Q: What does r²SCAN give for the 13 O atoms (those within 4 Å of the defect) at an O vacancy holding one H (charge +1; as H on metal; the missing O was bonded to 2 In and 1 Ga; nearest metals Ga at 1.9 Å, In at 2.1 Å, In at 2.7 Å, In at 3.3 Å and In at 3.5 Å) in a-InGaO (In:Ga = 2:1) (remark: not checked against measurements; a learned potential made the glass; without the cell's charged background, about 0.2 eV higher per unit of positive charge)?
A: The mean initial-state O 1s binding-energy shift (relative to the same atoms without the defect) is 0.15 eV.

Q: What does PBEsol on HSE06 geometries give for C<sub>O</sub>–Si<sub>Hf</sub> in o-hafnium oxide (Pca2<sub>1</sub>, orthorhombic) (charge +1, spin 1/2, on the O site with 4 Hf at a mean 2.18 Å, about C1 symmetry, nucleus: O with 3 Hf at 2.07 to 2.13 Å, 2.67 Å from the atom with the most spin) (remark: the electron may be partly the host's own)?
A: The isotropic ¹⁷O hyperfine coupling a is -19.2 MHz, the axial ¹⁷O hyperfine coupling b (A∥ = a + 2b) is -5.56 MHz, the quadrupole coupling eQVzz/h of ¹⁷O is 1.44 MHz and the net spin on the atom (in its Voronoi cell) is 0.039 electrons.

Task: estimate the harmonic transition-state theory on RPBE//rev-vdW-DF2 result for the reaction Al(CH3)3* → Al(CH3)2* + CH3* on Al-terminated θ-CuAl2(001) precovered with 3.8 (Cp) per nm² (slab cell with a surface area of 1.83 nm²) (remark: the surface itself rearranges; an adsorbed state may be short-lived; the barrier may be far too high, as the path may not begin at the reactant's lowest pose; the layer rearranges into a higher form than its reference, and a lower one may exist; the search may have missed a lower arrangement of the layer).
Answer: log10 of the backward rate constant in s⁻¹ (300 °C, per site at unit coverages) 7.3

Q: What does HISS give for Mg<sub>Ti</sub> in anatase titanium dioxide (I4<sub>1</sub>/amd, tetragonal) (total magnetization (μB): 2 for q = +2, 1 for q = +1) (remark: the same atoms are lower as another defect; the host also self-traps holes; from an extrapolated curve; such barriers missed their lab check, and real ones can be far lower)?
A: The classical capture barrier from the configuration-coordinate curves (hole capture at charge +1) is 0.03 eV and the Marcus capture barrier (hole capture at charge +1) is 0.03 eV.

Task: estimate the GGA-PBEsol result for the band of the Ge-N stretch of NH2 bonded to Ge (mixed with the wag of NH2 bonded to Ge; one mode per cell) at the reacting site after the step NH3(g) → NH2* + H* (at the two atoms of one dimer (bare Ge and bare Ge)) on (2×1) Si(001) with H termination everywhere else (2.4 nm² per periodic cell) (remark: the product may have lower forms).
Answer: mean length of the stretching bonds 1.859 Å

Q: What does GGA-PBEsol give for the band of the twist of CH2 bonded to two C (mixed with the twist of CH2 bonded to C and Si; one mode per cell) at the reacting site before the step O-H* + O-Si(nPr)Cl2* → (O)2Si(nPr)Cl* + HCl (earlier: Si(nPr)Cl3 binds at O-H and loses Cl as HCl) on amorphous SiO<sub>2</sub> surface with 4.1 OH groups per nm² (1.5 nm² per periodic cell) (remark: not checked against measurements; one small patch, and a learned potential made the glass; rough, from few k-points)?
A: The infrared intensity (per cell, summed over both in-plane directions) is 0.6 km/mol.

Q: What does HISS give for O vacancy in amorphous In–W–O with a cation ratio In:W of 5:1 (average over sites, Fermi energy at the conduction band bottom, with respect to ½O<sub>2</sub>) (remark: a learned potential made the glass; not checked against measurements; single trapped electrons weren't searched, and may be lower in hybrids)?
A: The formation energy (charge +2) is 4.32 eV.

Task: estimate the transition-state theory on r2SCAN+rVV10 result for the reaction Al(CH3)3(g) + H* → Al(CH3)2* + CH4(g) (exchange with a surface group; the molecule's C atom bonds to the surface group's H atom, and the rest of the molecule stays on the surface) at a surface N adatom on N-adatom 2×2 surface of InN(0001), covered with H (in-plane supercell area 1.30 nm²) (remark: not checked against measurements).
Answer: log10 of the rate constant of crossing the barrier in s⁻¹ (from an intermediate, 400 °C) 0.9, log10 of the rate constant of crossing the barrier in s⁻¹ (from an intermediate, 550 °C) 3.1 and log10 of the rate constant of crossing the barrier in s⁻¹ (from an intermediate, 700 °C) 4.7

Q: What does RPBE give for Ti substituting for Si at the coincidence interface of tetragonal MoSi2(110) with Ti-terminated TiN(111) (interfacial solute density of one atom per 0.71 nm², 4:9 surface cells in coincidence at 0.1°, TiN side strained by 0.9% and 0.6%) (remark: the same calculation in r2SCAN missed its lab check; an idealized interface, with no sites tried inside the TiN; the conductor would break within itself first)?
A: The Rice-Wang change in the work of separation per solute atom (negative if embrittling) (solute on the TiN fracture surface) is 1.47 eV.

Q: What does r²SCAN give for interstitial vanadium diffusion in CuAu-I ordered InGaAs<sub>2</sub> (P-4m2, tetragonal) (an ordered alloy, path: the lowest for long-range travel within one plane, charge +2) (remark: an unconfirmed saddle; not checked against measurements)?
A: The lowest principal value of the saddle's elastic dipole less the ground state's orientation average (positive if it expands the crystal) is 4.0 eV, the middle principal value of the saddle's elastic dipole less the ground state's orientation average (positive if it expands the crystal) is 4.9 eV and the highest principal value of the saddle's elastic dipole less the ground state's orientation average (positive if it expands the crystal) is 6.5 eV.

Task: estimate the PBE0-D3(BJ) on r2SCAN+rVV10 geometries result for one H2O molecule in amorphous MgSiO3 (at one cell's lowest site, centred 2.45 Å from the nearest atom of the undisturbed glass, closest contact H to O 1.81 Å) (remark: not checked against measurements; a learned potential made the glass; bonds of the glass change; for the intact gas, which may also react with the glass).
Answer: solution energy (from the free gas, negative if bound) -1.49 eV

Q: What does LDA give for GaN:Mg,Ti (8.33 and 8.33 cat%, respectively), layered hexagonal structure with the layers fixed flat (epitaxially strained to the (0001) plane of the wurtzite phase at 0% biaxial strain, single Ga<sub>40</sub>Mg<sub>4</sub>Ti<sub>4</sub>N<sub>48</sub> SQS) (remark: the same calculation in HSE06 missed its lab check)?
A: The theoretical band gap (counting any defect levels) is 1.67 eV.